Q: What does r²SCAN give for Bi$_{14}$MoO$_{24}$ [P1]?
A: The static dielectric constant κ is 25.9.

Q: What does r²SCAN give for MgInGaO$_4$ [R3m] (remark: signs depend on the cell's orientation)?
A: The piezoelectric stress coefficient e$_{15}$ is 0.18 C/m2, the piezoelectric stress coefficient e$_{22}$ is 0.19 C/m2, the piezoelectric stress coefficient e$_{31}$ is 0.24 C/m2 and the piezoelectric stress coefficient e$_{33}$ is -0.88 C/m2.